When the (110) surface of Hf3MnIr2 in P4/mmm (9.2 Å film) is calculated with HSE03, the work function is 4.06 eV.
When Sc substituting for Ca in CaAl4 in I4/mmm (1 in 9) is calculated with HSE06, the electronic density of states near the Fermi level (within about 0.4 eV) is 0.319 states/eV per atom.
We ran LDA on an aluminum dopant on a gallium site (AlGa) in RhPtGa₄ in P4/mmm, no. 123 (1 in 16) (remark: doubtful: it includes the strain energy of another functional's geometry) and found that its substitution energy E_sub is -0.40 eV.
We ran HSE06 on the (112̄0) surface of RuRh₃Co₂ in P3m1, no. 156 (6.6 Å film) and found that its electronic density of states near the Fermi level (within about 0.2 eV) is 0.455 states/eV per atom, its spin polarization near the Fermi level is -28.18 % and its largest on-site spin moment is 2.256 μB.
When an aluminum dopant on an iron site (AlFe) (next to 8 Fe) in D03 triiron silicide (1 in 24) is calculated with r²SCAN, the cell parameter a is 5.631 Å, the avg. dopant–NN distance (8 neighbors) is 2.436 Å and the volume change per atom is 0.395 %.
When the (110) surface of ZrAg₄ in I4/m, no. 87 (18.5 Å film) is calculated with HSE06, the computed band gap is 0.00 eV.
We ran r2SCAN+D3(BJ)-ATM on a tellurium dopant on an iodine site (TeI) (next to 1 Li and 2 Sc) in LiScI₄ in C2/m, no. 12 (1 in 24) and found that its computed widest band gap in the vicinity of the Fermi level is 0.864 eV and its computed HOMO-LUMO gap is 0.767 eV.
We ran r²SCAN on Sn₂S₃Te in P1, no. 1 and found that its electronic density of states near the Fermi level (within about 0.4 eV) is 0.148 states/eV per atom.
We ran PET-OMAD-S (machine-learned potential) on the (110) surface of Ta3VW4 in P4/mmm (9.0 Å film) and found that its surface energy per unit area is 3.06 J m⁻².
We ran r²SCAN on the (112̄0) surface of BeCdSSe in P3m1, no. 156 (13.3 Å film) and found that its surface energy per unit area is -0.03 J m⁻².
When a slab model of the (001) surface of Pt₂SnBi (about 15 Å thick ({10-10} on the underlying hexagonal axes), with As for the outermost Bi) is calculated with r²SCAN (remark: doubtful), the electronic density of states near the Fermi level (within about 0.2 eV) is 0.477 states/eV per atom.
We ran LDA on a neutral Cu interstitial in Ca2CuZn4Ge3 in P-4m2 (30-atom cell) and found that its electronic density of states near the Fermi level (within about 0.4 eV) is 0.248 states/eV per atom.
We ran LDA on the (010) surface of MnAlB in C2/m, no. 12 (7.3 Å film) and found that its electronic density of states near the Fermi level (within about 0.2 eV) is 0.574 states/eV per atom, its spin polarization near the Fermi level is -34.99 % and its largest on-site spin moment is 2.748 μB.
When IrAsTe in P2₁/c, no. 14 is calculated with LDA (remark: doubtful: it includes the strain energy of another functional's geometry), the enthalpy of formation is -0.43 eV per atom.
We ran r²SCAN on the (112̄0) surface of Hf₂ZrC₂N in P3̄m1, no. 164 (4.9 Å film) and found that its surface energy per unit area is 3.67 J m⁻².
When the (101̄0) surface of Y₂Ni₃Cu in P6₃/mmc, no. 194 (13.2 Å film) is calculated with r2SCAN+rVV10, the electronic density of states near the Fermi level (within about 0.2 eV) is 0.655 states/eV per atom.
When VCr₂Co₅ in I4/mmm, no. 139 is calculated with PBEsol, the electronic density of states near the Fermi level (within about 0.4 eV) is 1.301 states/eV per atom.
When the (010) surface of Mg₂Cu in Fddd, no. 70 (4.5 Å film) is calculated with r²SCAN, the mean nearest-neighbor separation is 2.525 Å, the separation of the film's two opposite outermost atomic planes is 3.408 Å and the separation of the closest pair of atoms is 2.379 Å.
We ran HSEsol on a 2D sheet of nickel dioxide (NiO₂) in P6₃mc, no. 186 (3 layers) and found that its computed band gap is 2.75 eV.
When a neutral carbon-site vacancy (VC) (next to 3 Nb and 1 Si) in NbTi₂Si₂C₅ in P3m1, no. 156 (30-atom cell) is calculated with r²SCAN, the electronic density of states near the Fermi level (within about 0.4 eV) is 0.320 states/eV per atom.
When VTiSi₄ in F222, no. 22 is calculated with PBEsol, the enthalpy of formation is -0.61 eV per atom.
We ran r2SCAN+D3(BJ) on a neutral Cu interstitial in Cd2Sn3ZnO6 in Cm (24-atom cell, from the pure elements) and found that its E_form is 1.61 eV.
We ran MEAM (force field) on the (101̄1) surface of W₇Ni₆ in R3̄m, no. 166 (4.1 Å film) and found that its surface energy per unit area is 3.21 J m⁻².
When a neutral antimony-site vacancy (VSb) (site 5 of 6) in Ga₇AlAs₂Sb₆ in Pm, no. 6 (32-atom cell) is calculated with r²SCAN, the mean radial displacement of the defect's first coordination shell (positive outward) is -0.297 Å and the maximum atomic displacement in the host lattice is 1.116 Å.